DFT results

Co1 Ni1 Pt1 Si3 [R3m] | HSE (remark: doubtful: it includes the strain energy of another functional's geometry) | E_f: -0.28 eV/atom
Ga3 La1 Zn1, (100) film, ~9 Å thick, outermost Ga replaced by Tl | MVS (remark: doubtful) | mean density of states in a window of roughly ±0.2 eV centred on E_F: 0.292 states/eV per atom
Cd2 S3 Se1 Zn2 [R3m] | HSE | cell parameter a: 4.041 Å | unit cell dimension c: 39.85 Å | density: 4.690 g/cm^3 | mean nearest-neighbour (NN) spacing: 2.446 Å | shortest interatomic distance: 2.339 Å
YFeGe [I4/mmm], (100) surface, 4.0 Å film | PBEsol+SOC | computed E_g: 0.00 eV
Pd1 Se3 Sn1, sheet | GGA-PBEsol (remark: doubtful: the average over energy may be far from the value at the Fermi level itself, and can even change the other way) | mean density of states in a window of roughly ±0.4 eV centred on E_F: 0.405 states/eV per atom
Sn2GeSe4 [C2/m] | GGA-PBEsol | E_f: -0.32 eV/atom
Ca2 Ni2 Zn1 [Immm], (100)-oriented surface, t_film = 6.1 Å | GGA-PBEsol | work function: 3.37 eV
Y5Sc4In4 [I4/m] | GGA-PBEsol | mean density of states in a window of roughly ±0.4 eV centred on E_F: 1.116 states/eV per atom | Hill shear modulus: 21.17 GPa | E_VRH: 56.57 GPa | elastic constant C11: 65.71 GPa | elastic constant C12: 51.26 GPa | elastic constant C13: 48.72 GPa
SrCoO6At [P312], neutral H interstitial, 27-atom cell | TASK (remark: doubtful: the run may have ended in a false, metastable or unconverged electronic or spin state) | total spin magnetic moment of the cell: 13 μ_B
Ru1 Zr5 [C2/m], (100)-oriented surface, t_film = 20.5 Å | PET-OMat-S (machine-learned potential) | specific surface energy: 1.39 J/m²
Al4 Co2 Cu1 Ru1 [C2/m], Ni_Co, sublattice concentration 1/8 | GGA-PBEsol | substitution energy: -0.04 eV
damiaoite (PtIn2), Ga_In, 2.5% Ga-doped | N12 | mean density of states in a window of roughly ±0.4 eV centred on E_F: 0.391 states/eV per atom